Computed values

Crystal, System, Theory, Remark, Result
amorphous In-Ga-Zn-O (In:Ga:Zn = 2:1:2), "O atom (bonded to 2 In, 1 Ga and 1 Zn; 3.84 Å from the defect) at an O vacancy holding one H (charge +1; as H on metal; the missing O was bonded to 2 In and 1 Zn; nearest metals In at 2.1 Å, Zn at 2.5 Å, Zn at 2.6 Å, In at 2.7 Å and Zn at 3.2 Å)", HSE06 on r2SCAN geometries, such values missed their lab check; a learned potential made the glass, ¹⁷O quadrupole coupling constant (C_Q) -1.64 MHz
amorphous In-Ga-Zn-O (In:Ga:Zn = 3:1:1), "O atom (bonded to 2 In, 1 Ga and 1 Zn; 3.76 Å from the defect) at interstitial H (charge +1; as a hydroxyl; nearest metals In at 2.4 Å, Zn at 2.6 Å, In at 2.6 Å, In at 2.9 Å and Ga at 3.0 Å)", HSE06 on r2SCAN geometries, such values missed their lab check; a learned potential made the glass, ¹⁷O quadrupole coupling constant (C_Q) -2.21 MHz
amorphous In-Ga-Zn-O (In:Ga:Zn = 2:1:1), "O atom (neighbours Zn at 1.98 Å (which has 4 O), In at 2.11 Å (6 O), In at 2.18 Å (6 O), In at 2.19 Å (5 O); 2.28 Å from the defect) at an O vacancy (charge +2; the missing O was bonded to 3 In and 1 Zn; nearest metals In at 2.2 Å, In at 2.4 Å, In at 2.4 Å, Zn at 2.9 Å and Ga at 3.5 Å)", DFT-r2SCAN, "such values missed their lab check; a learned potential made the glass; includes a lasting rearrangement of the glass; the sign means little, as η is near 1", ¹⁷O quadrupole coupling constant (C_Q) 1.38 MHz; electric-field-gradient (EFG) asymmetry η 0.88
amorphous In-Ga-Zn oxide (In:Ga:Zn = 1:3:2), "O atom (neighbours Ga at 1.87 Å (which has 4 O), Ga at 1.89 Å (4 O), Zn at 2.10 Å (4 O); 2.52 Å from the defect) at an O vacancy with one H 3.9 Å away (charge -1; as H on metal; the missing O was bonded to 2 Ga and 1 Zn; the metals nearest to the vacant site are Zn at 1.2 Å, Ga at 1.8 Å, Ga at 2.2 Å, Zn at 3.1 Å and Zn at 3.6 Å)", HSE06 on r2SCAN geometries, "such values missed their lab check; a learned potential made the glass; metals trap two of the electrons, and in HSE06 such forms are almost never as stable as charge +1; includes a lasting rearrangement of the glass", ¹⁷O quadrupole coupling constant (C_Q) 6.49 MHz; electric-field-gradient (EFG) asymmetry η 0.71
amorphous Ga-Zn-O with Ga:Zn = 5:1, "O atom (bonded to 3 Ga and 1 Zn at 1.81 to 2.31 Å), melt-quench model no. 4, without defects", r2SCAN with semicore states, such values missed their lab check; a learned potential made the glass, ¹⁷O quadrupole coupling constant (C_Q) -3.60 MHz
amorphous In-Ga-Zn-O (In:Ga:Zn = 1:1:2), "O atom (bonded to 2 In and 2 Zn; 3.63 Å from the defect) at two interstitial H from a split H2 (charge 0; as one H on metal and a hydroxyl; the metals nearest to either H are Zn at 1.6 Å, Zn at 2.5 Å, In at 2.6 Å, In at 2.6 Å and In at 2.8 Å)", LAK on r2SCAN geometries, such values missed their lab check; a learned potential made the glass, ¹⁷O quadrupole coupling constant (C_Q) -1.71 MHz
amorphous In-Ga-Zn oxide (In:Ga:Zn = 2:1:3), "O atom (bonded to 1 Ga and 3 Zn; 3.13 Å from the defect) at an O vacancy (charge 0; the missing O was bonded to 1 In and 2 Zn; nearest metals Zn at 1.2 Å, In at 1.8 Å, Zn at 2.5 Å, Zn at 3.3 Å and Zn at 3.3 Å)", DFT-r2SCAN, such values missed their lab check; a learned potential made the glass, ¹⁷O quadrupole coupling constant (C_Q) -2.48 MHz; electric-field-gradient (EFG) asymmetry η 0.47
amorphous Ga2O3, "O atom (bonded to 3 Ga at 1.81 to 2.05 Å) (the lower in coupling of 2 such), defect-free, quenched sample 8", LAK on r2SCAN geometries, such values missed their lab check; a learned potential made the glass, ¹⁷O quadrupole coupling constant (C_Q) 4.62 MHz
amorphous Ga-Zn-O with Ga:Zn = 1:1, "O atom (bonded to 1 Ga and 3 Zn at 1.85 to 2.12 Å), melt-quench model no. 8, without defects", r2SCAN with semicore states, "such values missed their lab check; a learned potential made the glass; the sign means little, as η is near 1", ¹⁷O quadrupole coupling constant (C_Q) 2.54 MHz
amorphous In-Ga oxide (In:Ga = 1:5), "O atom (bonded to 3 Ga; 2.52 Å from the defect) at an O vacancy (charge +2; the missing O was bonded to 2 In and 2 Ga; nearest metals Ga at 1.7 Å, Ga at 2.2 Å, In at 2.5 Å, In at 2.9 Å and Ga at 3.1 Å)", LAK on r2SCAN geometries, such values missed their lab check; a learned potential made the glass; includes a lasting rearrangement of the glass, ¹⁷O quadrupole coupling constant (C_Q) 3.54 MHz
amorphous In-Ga-Zn-O (In:Ga:Zn = 5:1:6), "O atom (bonded to 2 In and 1 Ga at 1.85 to 2.10 Å), melt-quench model no. 7, without defects", r2SCAN with semicore states, such values missed their lab check; a learned potential made the glass, ¹⁷O quadrupole coupling constant (C_Q) 5.79 MHz
amorphous Ga-Zn-O with Ga:Zn = 2:1, "O atom (bonded to 2 Ga and 2 Zn; 2.84 Å from the defect) at interstitial H (charge -1; as a hydroxyl; nearest metals Zn at 2.3 Å, Ga at 2.4 Å, Ga at 2.5 Å, Ga at 2.7 Å and Ga at 2.8 Å)", DFT-r2SCAN, such values missed their lab check; a learned potential made the glass; metals trap two of the electrons; includes a lasting rearrangement of the glass, ¹⁷O quadrupole coupling constant (C_Q) 2.43 MHz; electric-field-gradient (EFG) asymmetry η 0.26
amorphous Ga-Zn oxide (Ga:Zn = 1:2), "O atom (bonded to 1 Ga and 3 Zn; 3.55 Å from the defect) at interstitial H (charge -1; as a hydroxyl; nearest metals Zn at 2.5 Å, Ga at 2.5 Å, Zn at 2.6 Å, Ga at 2.7 Å and Zn at 2.8 Å)", LAK on r2SCAN geometries, "such values missed their lab check; a learned potential made the glass; it may ionize in a larger cell; metals trap two of the electrons, and in HSE06 such forms are almost never as stable as charge +1", ¹⁷O quadrupole coupling constant (C_Q) -1.70 MHz
amorphous In-Ga-Zn-O (In:Ga:Zn = 1:4:1), "O atom (bonded to 2 Ga and 1 Zn; 3.19 Å from the defect) at interstitial H (charge +1; as a hydroxyl; nearest metals Zn at 2.4 Å, Ga at 2.6 Å, In at 2.7 Å, Ga at 2.9 Å and Ga at 3.3 Å)", LAK on r2SCAN geometries, such values missed their lab check; a learned potential made the glass, ¹⁷O quadrupole coupling constant (C_Q) 5.20 MHz
amorphous In-Ga-Zn-O (In:Ga:Zn = 10:1:1), "O atom (bonded to 1 In and 3 Zn; to 2 In and 2 Zn without the defect; 3.12 Å from the defect) at an O vacancy holding one H (charge -1; as H on metal; the missing O was bonded to 4 In; nearest metals In at 2.0 Å, In at 2.4 Å, Zn at 2.6 Å, In at 2.8 Å and In at 2.8 Å)", LAK on r2SCAN geometries, "such values missed their lab check; a learned potential made the glass; it may ionize in a larger cell; metals trap two of the electrons, and in HSE06 such forms are almost never as stable as charge +1; includes a lasting rearrangement of the glass", ¹⁷O quadrupole coupling constant (C_Q) -0.67 MHz
amorphous In-Zn-O with In:Zn = 1:2, "O atom (bonded to 4 Zn; 2.55 Å from the defect) at an O vacancy (charge +2; the missing O was bonded to 1 In and 3 Zn; nearest metals Zn at 1.9 Å, Zn at 2.3 Å, In at 2.3 Å, Zn at 2.6 Å and Zn at 2.9 Å)", HSE06 on r2SCAN geometries, such values missed their lab check; a learned potential made the glass, ¹⁷O quadrupole coupling constant (C_Q) 3.42 MHz
amorphous In-Zn oxide (In:Zn = 5:1), "O atom (bonded to 4 In; 3.81 Å from the defect) at an O vacancy (charge +2; the missing O was bonded to 2 In and 1 Zn; nearest metals Zn at 2.3 Å, In at 2.5 Å, In at 2.9 Å, Zn at 3.2 Å and In at 3.2 Å)", HSE06 on r2SCAN geometries, such values missed their lab check; a learned potential made the glass, ¹⁷O quadrupole coupling constant (C_Q) 4.48 MHz
amorphous In-Ga-O with In:Ga = 2:1, "O atom (bonded to 4 In; 3.28 Å from the defect) at an O vacancy with one H 4.3 Å away (charge -1; as H on metal; the missing O was bonded to 2 In and 1 Ga; the metals nearest to the vacant site are In at 1.8 Å, In at 2.0 Å, In at 2.2 Å, In at 2.3 Å and In at 3.8 Å)", DFT-r2SCAN, "such values missed their lab check; a learned potential made the glass; it may ionize in a larger cell; metals trap two of the electrons, and in HSE06 such forms are almost never as stable as charge +1; the sign means little, as η is near 1", ¹⁷O quadrupole coupling constant (C_Q) 2.77 MHz; electric-field-gradient (EFG) asymmetry η 0.90
amorphous In-Ga-O with In:Ga = 3:1, "O atom (bonded to 3 In and 1 Ga; 3.72 Å from the defect) at interstitial H (charge +1; as a hydroxyl; nearest metals Ga at 2.4 Å, In at 2.6 Å, In at 2.7 Å, In at 2.9 Å and In at 3.1 Å)", HSE06 on r2SCAN geometries, such values missed their lab check; a learned potential made the glass, ¹⁷O quadrupole coupling constant (C_Q) 2.25 MHz
amorphous In-Ga-Zn oxide (In:Ga:Zn = 3:1:2), "O atom (bonded to 2 In and 1 Ga; 3.44 Å from the defect) at interstitial H (charge +1; as a hydroxyl; nearest metals Zn at 2.4 Å, Zn at 2.5 Å, Zn at 2.7 Å, Zn at 2.8 Å and Ga at 3.1 Å)", HSE06 on r2SCAN geometries, such values missed their lab check; a learned potential made the glass, ¹⁷O quadrupole coupling constant (C_Q) 3.64 MHz
amorphous In-Ga-O with In:Ga = 1:2, "O atom (bonded to 1 In and 2 Ga; 3.62 Å from the defect) at interstitial H (charge -1; as H on metal; nearest metals Ga at 1.8 Å, In at 2.0 Å, In at 2.1 Å, Ga at 3.0 Å and Ga at 3.6 Å)", LAK on r2SCAN geometries, such values missed their lab check; a learned potential made the glass; usually not the lowest form at this charge, ¹⁷O quadrupole coupling constant (C_Q) 4.82 MHz
amorphous In-Zn oxide (In:Zn = 1:1), "O atom (bonded to 2 In and 1 Zn; 2.74 Å from the defect) at an O vacancy holding one H (charge +1; as H on metal; the missing O was bonded to 2 In and 2 Zn; nearest metals Zn at 1.9 Å, In at 2.1 Å, Zn at 2.6 Å, In at 3.0 Å and In at 3.6 Å)", DFT-r2SCAN, such values missed their lab check; a learned potential made the glass, ¹⁷O quadrupole coupling constant (C_Q) 3.32 MHz; electric-field-gradient (EFG) asymmetry η 0.47
amorphous In-Zn-O with In:Zn = 1:3, "O atom (bonded to 2 In and 2 Zn; to 1 In and 3 Zn without the defect; 2.84 Å from the defect) at interstitial H (charge -1; as a hydroxyl; nearest metals Zn at 2.5 Å, Zn at 2.6 Å, Zn at 2.7 Å, Zn at 2.7 Å and Zn at 2.8 Å)", DFT-r2SCAN, "such values missed their lab check; a learned potential made the glass; it may ionize in a larger cell; metals trap two of the electrons, and in HSE06 such forms are almost never as stable as charge +1; includes a lasting rearrangement of the glass", ¹⁷O quadrupole coupling constant (C_Q) -0.63 MHz; electric-field-gradient (EFG) asymmetry η 0.32
amorphous In-Ga-Zn-O (In:Ga:Zn = 3:2:1), "O atom (bonded to 2 In, 1 Ga and 1 Zn; 3.00 Å from the defect) at interstitial H (charge +1; as a hydroxyl; nearest metals Ga at 2.5 Å, In at 2.6 Å, In at 2.7 Å, In at 2.8 Å and In at 2.8 Å)", HSE06 on r2SCAN geometries, such values missed their lab check; a learned potential made the glass, ¹⁷O quadrupole coupling constant (C_Q) 4.00 MHz
amorphous In-Zn-O with In:Zn = 1:5, "O atom (bonded to 1 In and 3 Zn at 1.88 to 2.22 Å), melt-quench model no. 6, without defects", LAK on r2SCAN geometries, "such values missed their lab check; a learned potential made the glass; the sign means little, as η is near 1", ¹⁷O quadrupole coupling constant (C_Q) 1.21 MHz
amorphous Ga-Zn-O with Ga:Zn = 1:5, "O atom (bonded to 1 Ga and 3 Zn; 3.58 Å from the defect) at interstitial H (charge -1; as H on metal; nearest metals Zn at 1.6 Å, Zn at 1.8 Å, Zn at 3.0 Å, Zn at 3.0 Å and Zn at 3.2 Å)", DFT-r2SCAN, such values missed their lab check; a learned potential made the glass; usually not the lowest form at this charge, ¹⁷O quadrupole coupling constant (C_Q) 2.82 MHz; electric-field-gradient (EFG) asymmetry η 0.48
amorphous In-Ga-Zn-O (In:Ga:Zn = 1:2:1), "O atom (bonded to 1 In, 1 Ga and 1 Zn at 1.81 to 2.00 Å), melt-quench model no. 5, without defects", r2SCAN with semicore states, such values missed their lab check; a learned potential made the glass, ¹⁷O quadrupole coupling constant (C_Q) 5.31 MHz
non-crystalline InGaZnO₄ formed by cooling at 270 kelvin per picosecond, "O atom (bonded to 3 In and 1 Ga; 3.91 Å from the defect) at an O vacancy with one H 2.7 Å away (charge -1; as H on metal; the missing O was bonded to 1 In, 1 Ga and 1 Zn; the metals nearest to the vacant site are In at 1.3 Å, Ga at 1.6 Å, Zn at 2.7 Å, In at 3.1 Å and Ga at 3.4 Å)", DFT-r2SCAN, "such values missed their lab check; a learned potential made the glass; metals trap two of the electrons, and in HSE06 such forms are almost never as stable as charge +1", ¹⁷O quadrupole coupling constant (C_Q) -1.49 MHz; electric-field-gradient (EFG) asymmetry η 0.86
amorphous In-Ga-Zn oxide (In:Ga:Zn = 2:3:1), "O atom (bonded to 1 In and 2 Ga; 2.86 Å from the defect) at interstitial H (charge -1; as a hydroxyl; nearest metals Ga at 2.5 Å, In at 2.6 Å, In at 2.7 Å, In at 3.0 Å and In at 3.2 Å)", LAK on r2SCAN geometries, "such values missed their lab check; a learned potential made the glass; it may ionize in a larger cell; metals trap two of the electrons, and in HSE06 such forms are almost never as stable as charge +1", ¹⁷O quadrupole coupling constant (C_Q) 5.00 MHz
amorphous In-Ga-Zn-O (In:Ga:Zn = 1:3:6), "O atom (bonded to 2 Ga and 1 Zn; 2.81 Å from the defect) at an O vacancy (charge +2; the missing O was bonded to 2 Ga and 2 Zn; nearest metals Zn at 2.1 Å, Ga at 2.5 Å, Zn at 2.5 Å, Ga at 3.3 Å and Ga at 3.3 Å)", DFT-r2SCAN, such values missed their lab check; a learned potential made the glass; includes a lasting rearrangement of the glass, ¹⁷O quadrupole coupling constant (C_Q) 4.66 MHz; electric-field-gradient (EFG) asymmetry η 0.54
a-In₂O₃, "O atom (bonded to 4 In at 2.14 to 2.29 Å), melt-quench model no. 7, without defects", r2SCAN with semicore states, such values missed their lab check; a learned potential made the glass, ¹⁷O quadrupole coupling constant (C_Q) 2.82 MHz
amorphous In-Zn-O with In:Zn = 2:1, "O atom (bonded to 1 In and 3 Zn; 3.24 Å from the defect) at an O vacancy with one H 2.8 Å away (charge -1; as H on metal; the missing O was bonded to 3 In; the metals nearest to the vacant site are In at 1.4 Å, Zn at 2.0 Å, Zn at 2.4 Å, In at 2.5 Å and Zn at 3.2 Å)", HSE06 on r2SCAN geometries, "such values missed their lab check; a learned potential made the glass; the structure isn't a minimum in HSE06; it may ionize in a larger cell; metals trap two of the electrons, and in HSE06 such forms are almost never as stable as charge +1", ¹⁷O quadrupole coupling constant (C_Q) -3.49 MHz